| crystal | symmetry | functional | result |
|---|---|---|---|
| PdAuGa4 | I41/amd, no. 141 | r²SCAN | dip position in the reflection spectrum 520 nm; reflectance at the dip minimum 53 % |
| Rb3Pm2TmSe6 | C2/m, no. 12 | r²SCAN+rVV10 | volume 31 Å3/atom |
| Mn2NbV3O12 | C2/m | HSE | maximum absolute site-projected moment within Mn spheres 4.15 μ_B; maximum absolute site-projected moment within V spheres 0.12 μ_B |
| PuTiF6 | P-1, no. 2 | r²SCAN+U | energy offset ΔE to the next same-spin valence band 0.15 eV |
| BiMg2O4 | Fd-3m | r²SCAN | bare plasma frequency ωpl 0.40 eV; Fermi velocity vF (rms) 1.42 ×10⁵ m/s; λ × ρ0 512 ×10⁻¹⁶ Ω m² |
| RbTlPbO3 | P21/m | r²SCAN | me* along b 0.38 mₑ; electron m* at 15° relative to [101] 0.63 mₑ; electron m* at 2° relative to [10−1] 1.1 mₑ |
| LaScAl2 | P4/mmm, no. 123 | r²SCAN | absolute value of eQV_zz/h at the scandium nucleus 7.25 MHz; highest nuclear quadrupole resonance frequency of scandium 1.55 MHz; Vzz at the Al nucleus -0.49 ×10²¹ V/m²; quadrupole asymmetry parameter for aluminum 0.00; absolute value of eQV_zz/h at the aluminum nucleus 1.74 MHz; highest nuclear quadrupole resonance frequency of aluminum 0.522 MHz |
| SrCaCuS3 | Cmcm, no. 63 | r²SCAN | average QTAIM atomic volume of Sr 19.1 Å3; average QTAIM atomic volume of Ca 12.8 Å3; average QTAIM atomic volume of Cu 13.2 Å3; average QTAIM atomic volume of S 30.2 Å3 |